Task: estimate the r2SCAN+rVV10 result for a substrate-free cubic CeO2 film (Fm-3m fluorite phase, (111) orientation, 5 cation layers) (NH substituted for O on both faces, 3 per face per 51 Å² cell) (remark: not checked against measurements; sensitive to the arrangement of H; the k-mesh can miss a band edge).
Answer: ionisation energy (mean of both faces) 5.18 eV, electron affinity (mean of both faces) 3.57 eV and calculated band gap (counting any surface states) 1.6 eV

Q: What does one-shot HSE06 on r2SCAN+rVV10 orbitals and geometries give for a free-standing (101) film of 6 cation layers cut from tetragonal (P42/nmc) Hf0.5Zr0.5O2 (indexed on a 3.6 × 3.6 × 5.2 Å cell, Hf and Zr in alternate planes, bare, doped with 1 N for O and 1 F for O per 45 Å² cell, dopants in the outermost cation layer) (remark: not checked against measurements; the doped film is only metastable; the k-mesh can miss a band edge)?
A: The ionisation energy (face near the dopants) is 7.47 eV, the ionisation energy (far face) is 7.72 eV, the electron affinity (face near the dopants) is 2.02 eV, the electron affinity (far face) is 2.27 eV and the calculated band gap (counting any surface states) is 5.5 eV.

Task: estimate the one-shot HSE06 on r2SCAN+rVV10 orbitals and geometries result for an isolated slab of 6 cation layers cleaved from bulk rutile GeO2 (P42/mnm) along the (110) plane ((2×1) surface supercell, unpassivated, 2 La_Ge + 1 V_O per 36 Å², dopants in the top cation layer) (remark: not checked against measurements; the k-mesh can miss a band edge).
Answer: ionisation energy (face near the dopants) 5.51 eV, ionisation energy (far face) 9.07 eV, electron affinity (face near the dopants) 2.11 eV, electron affinity (far face) 5.67 eV and calculated band gap (counting any surface states) 3.4 eV

Q: What does one-shot HSE06 on r2SCAN+rVV10 orbitals and geometries give for a free-standing (0001) film of hexagonal La2O3, space group P-3m1, 4 cation layers thick (2×2 slab with NH3 adsorbed on both sides, 3 per 53 Å² on each, indexed to a 3.9 × 3.9 × 6.1 Å cell) (remark: this method missed its lab check; sensitive to the arrangement of H; the k-mesh can miss a band edge)?
A: The ionisation energy (from the bulk band edge, mean of both faces) is 4.58 eV.